Calculated properties

monoclinic Ni(NH3)2Cl2 (diamminenickel(II) chloride) (C2/m, no. 12) | r2SCAN+U+rVV10 shifted to the HSE06 gap | refractive index n (λ → ∞): 1.73 | ion-clamped dielectric constant: 2.99 | real part of the complex refractive index at 589 nm: 1.75 | long-wavelength birefringence: 0.083 | birefringence Δn at 589 nm: 0.091 | Abbe number Vd: 41
Rb2Sc4O7 (P-31m) | r2SCAN shifted to the HSE06 gap | refractive index n (λ → ∞): 1.86 | ion-clamped dielectric constant: 3.48 | real part of the complex refractive index at 589 nm: 1.89 | long-wavelength birefringence: 0.014 | birefringence Δn at 589 nm: 0.014 | Abbe number Vd: 42
orthorhombic CmBS3 (Pna2_1, no. 33) | r2SCAN shifted to the HSE06 gap | refractive index n (λ → ∞): 2.50 | ion-clamped dielectric constant: 6.23 | real part of the complex refractive index at 589 nm: 2.63 | long-wavelength birefringence: 0.084 | birefringence Δn at 589 nm: 0.095 | Abbe number Vd: 14
trigonal Cu2RbCs3F9 (P-3m1, no. 164) | r2SCAN shifted to the HSE06 gap | refractive index n (λ → ∞): 2.38 | ion-clamped dielectric constant: 5.65 | real part of the complex refractive index at 589 nm: 1.71 | long-wavelength birefringence: 1.564 | birefringence Δn at 589 nm: 1.317 | direct absorption onset at α = 1 μm⁻¹: 0.90 eV
triclinic C7H5Cl2N3 (P-1, no. 2) | r2SCAN+rVV10 shifted to the HSE06 gap | refractive index n (λ → ∞): 1.81 | ion-clamped dielectric constant: 3.27 | real part of the complex refractive index at 589 nm: 1.85 | long-wavelength birefringence: 0.301 | birefringence Δn at 589 nm: 0.338 | Abbe number Vd: 24
triclinic GaTeSe2 (P1, no. 1) | r2SCAN+rVV10 shifted to the HSE06 gap | refractive index n (λ → ∞): 3.17 | ion-clamped dielectric constant: 10.1 | real part of the complex refractive index at 589 nm: 3.71 | long-wavelength birefringence: 0.464 | birefringence Δn at 589 nm: 0.798 | direct absorption onset at α = 1 μm⁻¹: 1.36 eV
orthorhombic Al4InTe7 (Pmn2_1, no. 31) | r2SCAN+rVV10 shifted to the HSE06 gap | refractive index n (λ → ∞): 3.07 | ion-clamped dielectric constant: 9.43 | real part of the complex refractive index at 589 nm: 2.65 | long-wavelength birefringence: 0.035 | birefringence Δn at 589 nm: 0.270 | direct absorption onset at α = 1 μm⁻¹: 0.61 eV
monoclinic C8H7BrO3 (C2/c, no. 15) | r2SCAN+rVV10 shifted to the HSE06 gap | refractive index n (λ → ∞): 1.78 | ion-clamped dielectric constant: 3.18 | real part of the complex refractive index at 589 nm: 1.84 | long-wavelength birefringence: 0.302 | birefringence Δn at 589 nm: 0.335 | Abbe number Vd: 18